{"formula": "rhombohedral NaTaO3 (sodium tantalate)", "sg": "R3c, no. 161", "xc": "DD-r2SCANH with spin-orbit coupling", "calculated band gap [eV]": 5.08, "lab value": "NaTaO3 (perovskite): band gap 4.0 eV (undoped photocatalyst)"}
{"formula": "SrZnOS", "sg": "R3m", "xc": "rev-vdW-DF2", "volume [Å³/atom]": 19.5}
{"formula": "monoclinic PbS3", "sg": "P21/m, no. 11", "xc": "strained cells' stresses (r2SCAN+rVV10)", "longitudinal modulus, as AMSET was given it [GPa]": 37}
{"formula": "CuAgP4", "sg": "P-1", "case": "temperature: 300", "xc": "derived from AMSET without the carriers' screening of phonons (r2SCAN's bands fitted to HSE06's, with spin-orbit coupling), and from the phonons' Boltzmann equation (r2SCAN)", "peak figure of merit with holes at 600 K for the lattice scaled from 300 K": 2.24}